DFT results

compound; space group; theory; remark; result
NbGa7Sb8; F-43m, No. 216; r²SCAN; -; "shear modulus 28 GPa; Young's modulus 72 GPa"
Dy2O2S; P-3m1, No. 164; GW (G0W0@r2SCAN); 4f levels left out; calculated band gap 4.83 eV
Na6O(SeO4)2; Fm-3m, No. 225; HSE; -; calculated band gap 3.27 eV
Li2Mg5BeIn2Te10; P1, No. 1; r2SCAN+rVV10; -; net moment 0.00 μB per atom